Simulation summary

Formula  System  Theory  Remark  C_Q (e²qQ/h) of ⁶⁷Zn [MHz]
amorphous In-Ga-Zn-O (In:Ga:Zn = 2:3:1)  Zn atom (bonded to 4 O; 3.53 Å from the defect) at an O vacancy (charge 0; the missing O was bonded to 2 In and 1 Ga; nearest metals Ga at 1.5 Å, In at 1.7 Å, In at 2.5 Å, Ga at 2.8 Å and Zn at 3.1 Å)  LAK on r²SCAN geometries  such values missed their lab check; a learned potential made the glass  6.9